Simulation summary

Compound	System	Method	Remark	Result
amorphous HfF4	reaction Hf* + 4 F* + 2 Si(CH3)3(OCH3)(g) → Hf vacancy + HfF2(OCH3)2(g) + 2 SiF(CH3)3(g) at a top Hf atom (originally bonded to 6 F), 1.39 nm² cell	rev-vdW-DF2//r²SCAN+rVV10	r2SCAN+rVV10 missed its lab check on which materials etch; one site of one small amorphous model	overall energy of reaction per atom etched 1.97 eV
the gas-phase reaction Zn(CH2tBu)Cl → ZnCl + CH2tBu	-	ωB97M(2)//PBE0-D3(BJ)	the same calculation in ωB97M-V missed its lab check	bond-breaking enthalpy at 298 K 310.0 kJ mol⁻¹